DFT results

[HSE] 2H-WSe2, W-site Be (Be_W) (remark: a lower state may be missing): zero phonon line (hole capture at charge -2) = 1.01 eV
[r2SCAN+rVV10 with HSE06 band edges] 2H-MoS2 (P6_3/mmc), H interstitial (H_i) (remark: a charge may not be stable; not checked against measurements): zero phonon line (hole capture at charge 0) = 0.99 eV, relaxation energy (hole capture at charge 0) = 0.54 eV, mean phonon energy (hole capture at charge 0) = 44 meV, lower bound on the Huang Rhys factor (hole capture at charge 0) = 12.3, classical barrier to nonradiative capture (hole capture at charge 0) = 0.09 eV, emission width at 300 K (hole capture at charge 0) = 0.44 eV
[DD-RSH-CAM] zinc blende SiC, C-site Mo (Mo_C): zero phonon line (hole capture at charge +1) = 1.33 eV, relaxation energy (hole capture at charge +1) = 0.37 eV, mean phonon energy (hole capture at charge +1) = 65 meV, lower bound on the Huang Rhys factor (hole capture at charge +1) = 5.7, classical barrier to nonradiative capture (hole capture at charge +1) = 0.61 eV, emission peak if radiative (hole capture at charge +1) = 0.96 eV
[HSE] sinoite (Si2ON2), Si-site In (In_Si) (remark: a lower state may be missing; not checked against measurements): zero phonon line (electron capture at charge 0) = 5.78 eV, relaxation energy (electron capture at charge 0) = 1.13 eV, mean phonon energy (electron capture at charge 0) = 89 meV, lower bound on the Huang Rhys factor (electron capture at charge 0) = 12.7, classical barrier to nonradiative capture (electron capture at charge 0) = 4.79 eV, emission peak if radiative (electron capture at charge 0) = 4.65 eV
[HSE] ordered Ge0.25Si0.75 (P-4m2), Ge-site Cu (Cu_Ge), ordered alloy (remark: this method missed its lab check on levels): zero phonon line (electron capture at charge 0) = 0.52 eV, relaxation energy (electron capture at charge 0) = 0.14 eV, mean phonon energy (electron capture at charge 0) = 29 meV, lower bound on the Huang Rhys factor (electron capture at charge 0) = 4.8, classical barrier to nonradiative capture (electron capture at charge 0) = 0.26 eV, emission peak if radiative (electron capture at charge 0) = 0.38 eV
[HSE] ceria (CeO2) (Fm-3m), Ce-site Ti (Ti_Ce) (remark: this method missed its lab check on levels): zero phonon line (electron capture at charge +3) = 2.45 eV, relaxation energy (electron capture at charge +3) = 1.06 eV, mean phonon energy (electron capture at charge +3) = 92 meV, lower bound on the Huang Rhys factor (electron capture at charge +3) = 11.4, classical barrier to nonradiative capture (electron capture at charge +3) = 0.46 eV, emission peak if radiative (electron capture at charge +3) = 1.39 eV
[HSE] rutile MgF2 (P4_2/mnm), Si interstitial (Si_i) (remark: a lower state may be missing; this method missed its lab check on levels): zero phonon line (hole capture at charge +1) = 6.60 eV, relaxation energy (hole capture at charge +1) = 3.13 eV, mean phonon energy (hole capture at charge +1) = 41 meV, lower bound on the Huang Rhys factor (hole capture at charge +1) = 75.4, classical barrier to nonradiative capture (hole capture at charge +1) = 0.96 eV, emission peak if radiative (hole capture at charge +1) = 3.47 eV
[r2SCAN with HSE06 band edges + a polaron self-interaction correction] cubic SrTiO3 (Pm-3m), Ti-site Na (Na_Ti) (remark: a charge may not be stable): zero phonon line (electron capture at charge -2) = 2.87 eV, relaxation energy (electron capture at charge -2) = 1.32 eV, mean phonon energy (electron capture at charge -2) = 59 meV, lower bound on the Huang Rhys factor (electron capture at charge -2) = 22.5, classical barrier to nonradiative capture (electron capture at charge -2) = 0.46 eV, emission width at 300 K (electron capture at charge -2) = 0.73 eV
[HSE] alpha-AlF3 (R-3c), Sn on Al's site (remark: this method missed its lab check on levels): zero phonon line (hole capture at charge 0) = 6.51 eV, relaxation energy (hole capture at charge 0) = 2.17 eV, mean phonon energy (hole capture at charge 0) = 73 meV, lower bound on the Huang Rhys factor (hole capture at charge 0) = 29.9, classical barrier to nonradiative capture (hole capture at charge 0) = 2.18 eV, emission peak if radiative (hole capture at charge 0) = 4.34 eV
[DD-RSH-CAM] ordered Hf0.5Zr0.5O2 (P-1), Hf-site W (W_Hf), ordered alloy: zero phonon line (hole capture at charge +1) = 3.43 eV, relaxation energy (hole capture at charge +1) = 0.97 eV, mean phonon energy (hole capture at charge +1) = 81 meV, lower bound on the Huang Rhys factor (hole capture at charge +1) = 12.0, classical barrier to nonradiative capture (hole capture at charge +1) = 1.55 eV, emission peak if radiative (hole capture at charge +1) = 2.45 eV
[DD-RSH-CAM] alpha-quartz SiO2 (P3_221), Cu interstitial (Cu_i) (remark: a lower state may be missing; this method missed its lab check on levels): zero phonon line (electron capture at charge +2) = 6.43 eV, relaxation energy (electron capture at charge +2) = 1.31 eV, mean phonon energy (electron capture at charge +2) = 90 meV, classical barrier to nonradiative capture (electron capture at charge +2) = 5.00 eV, emission peak if radiative (electron capture at charge +2) = 5.12 eV, emission width at 300 K (electron capture at charge +2) = 0.83 eV
[DD-RSH-CAM] zinc-blende AlAs (F-43m), K on Al's site (remark: not converged with the cell's size): zero phonon line (electron capture at charge 0) = 1.26 eV, relaxation energy (electron capture at charge 0) = 0.53 eV, mean phonon energy (electron capture at charge 0) = 26 meV, lower bound on the Huang Rhys factor (electron capture at charge 0) = 20.4, classical barrier to nonradiative capture (electron capture at charge 0) = 0.25 eV, emission peak if radiative (electron capture at charge 0) = 0.72 eV
[HSE] B1 MgO, Ni interstitial (Ni_i) (remark: a lower state may be missing; this method missed its lab check on levels): zero phonon line (hole capture at charge 0) = 4.27 eV, relaxation energy (hole capture at charge 0) = 1.41 eV, mean phonon energy (hole capture at charge 0) = 62 meV, classical barrier to nonradiative capture (hole capture at charge 0) = 1.45 eV, emission peak if radiative (hole capture at charge 0) = 2.86 eV, emission width at 300 K (hole capture at charge 0) = 0.76 eV
[r2SCAN with HSE06 band edges] Hf1 O4 Si1 (I4_1/amd), W interstitial (W_i) (remark: a lower state may be missing; an unsure finite-size correction): zero phonon line (electron capture at charge +3) = 4.10 eV, relaxation energy (electron capture at charge +3) = 0.92 eV, mean phonon energy (electron capture at charge +3) = 76 meV, lower bound on the Huang Rhys factor (electron capture at charge +3) = 12.1, classical barrier to nonradiative capture (electron capture at charge +3) = 2.74 eV, emission width at 300 K (electron capture at charge +3) = 0.66 eV
[DD-RSH-CAM] zinc blende InP (F-43m), In-site Ti (Ti_In) (remark: this method missed its lab check on levels): zero phonon line (electron capture at charge +1) = 1.01 eV, relaxation energy (electron capture at charge +1) = 0.22 eV, mean phonon energy (electron capture at charge +1) = 39 meV, lower bound on the Huang Rhys factor (electron capture at charge +1) = 5.7, classical barrier to nonradiative capture (electron capture at charge +1) = 0.69 eV, emission peak if radiative (electron capture at charge +1) = 0.79 eV
[r2SCAN with HSE06 band edges] inverse spinel Zn2SnO4 (P4_122), Zn-site Sb (Sb_Zn), Wyckoff 4c, CN = 4 (O), d_avg = 1.99 Å (remark: an unsure finite-size correction; a charge may not be stable): zero phonon line (hole capture at charge +2) = 1.66 eV, relaxation energy (hole capture at charge +2) = 0.96 eV, mean phonon energy (hole capture at charge +2) = 65 meV, lower bound on the Huang Rhys factor (hole capture at charge +2) = 14.7, classical barrier to nonradiative capture (hole capture at charge +2) = 0.13 eV, emission width at 300 K (hole capture at charge +2) = 0.64 eV
[HSE] zinc-blende GeSi (F-43m), Sr on Si's site (remark: not converged with the cell's size; a charge may not be stable): zero phonon line (hole capture at charge -1) = 0.63 eV
[HSE] 2H-MoSe2 (P6_3/mmc), Se-site Si (Si_Se): zero phonon line (electron capture at charge 0) = 0.77 eV
[r2SCAN with HSE06 band edges] c-Si, Rh substitutional (Rh_Si): zero phonon line (hole capture at charge 0) = 0.62 eV
[DD-RSH-CAM] wurtzite AlN (P63mc), interstitial Pd (remark: a lower state may be missing; this method missed its lab check on levels): zero phonon line (electron capture at charge +1) = 3.93 eV, relaxation energy (electron capture at charge +1) = 0.97 eV, mean phonon energy (electron capture at charge +1) = 75 meV, lower bound on the Huang Rhys factor (electron capture at charge +1) = 13.0, classical barrier to nonradiative capture (electron capture at charge +1) = 2.25 eV, emission peak if radiative (electron capture at charge +1) = 2.96 eV
[HSE] O2 Zr1 (Pca2_1), N interstitial (N_i) (remark: a lower state may be missing; this method missed its lab check on levels): zero phonon line (hole capture at charge -1) = 2.83 eV, relaxation energy (hole capture at charge -1) = 1.28 eV, mean phonon energy (hole capture at charge -1) = 79 meV, lower bound on the Huang Rhys factor (hole capture at charge -1) = 16.2, classical barrier to nonradiative capture (hole capture at charge -1) = 0.47 eV, emission peak if radiative (hole capture at charge -1) = 1.56 eV
[r2SCAN with HSE06 band edges] bromellite (BeO), Cl interstitial (Cl_i) (remark: a lower state may be missing; the guest may have taken a host atom's site): zero phonon line (electron capture at charge 0) = 5.17 eV, relaxation energy (electron capture at charge 0) = 2.38 eV, mean phonon energy (electron capture at charge 0) = 108 meV, lower bound on the Huang Rhys factor (electron capture at charge 0) = 22.0, classical barrier to nonradiative capture (electron capture at charge 0) = 0.82 eV, emission width at 300 K (electron capture at charge 0) = 1.21 eV
[r2SCAN+rVV10 with HSE06 band edges] alpha-GeSe, Se-site F (F_Se) (remark: this method missed its lab check on levels): zero phonon line (electron capture at charge 0) = 0.73 eV
[DD-RSH-CAM] MgAl2O4 spinel (Fd-3m), Cu interstitial (Cu_i) (remark: a lower state may be missing; this method missed its lab check on levels): zero phonon line (hole capture at charge +1) = 4.65 eV, relaxation energy (hole capture at charge +1) = 1.53 eV, mean phonon energy (hole capture at charge +1) = 79 meV, lower bound on the Huang Rhys factor (hole capture at charge +1) = 19.3, classical barrier to nonradiative capture (hole capture at charge +1) = 1.59 eV, emission peak if radiative (hole capture at charge +1) = 3.12 eV